compound, symmetry, theory, enthalpy of formation [eV atom⁻¹]
Ti4Mn3Au, P4/mmm, r²SCAN, -0.22
Tl2CdF8, C2/m, r²SCAN, -2.11
CdFe2F6, P4_2/mnm, r2SCAN+U, -2.50
C7H10F6O3, P2_1, r2SCAN+rVV10, -0.91
RuRh2Pt9, P4/mmm, r²SCAN, 0.00
TiVPd14, P4/mmm, r²SCAN, -0.27
CaMg2Ru, Cmcm, r²SCAN, 0.02
K4Cu8Te11, C2/m, r2SCAN+rVV10, -0.43
Ag3Sc3ZrTe8, R-3m, r2SCAN+rVV10, -0.89
Cs3Mo4O4(PO4)3, P1, r2SCAN+U, -2.31
Ca8P5Se, I-4, r²SCAN, -1.45
CoNi5Pd2, Immm, r²SCAN, 0.07
ordered W0.75Mo0.25Se0.5S1.5, P3m1, r2SCAN+rVV10, -0.85
V2WRh9, P4/mmm, r²SCAN, -0.36
Sr2BN2H, Pnma, r²SCAN, -1.15
ordered Na2.5Li0.5NiCO7P, Pm, r2SCAN+U, -2.12
Cs3Cu2HgF9, C2, r2SCAN+U, -2.31
CaNiIn, Pnma, r²SCAN, -0.34
Ce5AmN6, C2/m, r²SCAN, -1.63
GdCuSnSe2S, Cmcm, r²SCAN, -1.09
SrPdAgGe2, I-4m2, r²SCAN, -0.52
YTiNbO6, P-31c, r²SCAN, -3.37
CsCdInF6, Imma, r²SCAN, -2.77
RaHoAgS3, C2/m, r2SCAN+rVV10, -1.85
LaYInSn, Amm2, r²SCAN, -0.77
WMo2, Cmcm, r²SCAN, 0.00
Ag2CrCl6, P-1, r2SCAN+U+rVV10, -0.92
TlH2Cl3, C2/c, r²SCAN, -0.79
MnTi5Te10, P-1, r2SCAN+rVV10, -0.81
TiTa3Ga2C2, P3m1, r²SCAN, -0.67
Hf2Ti3Ni2, C2/m, r²SCAN, -0.22
SrYNiSe3, C2/m, r²SCAN, -1.71